DFT results

* MoGeSi [C2/c, #15]: r2SCAN meta-GGA mean distance from the Mo site to its 10 nearest neighbours 2.678 Å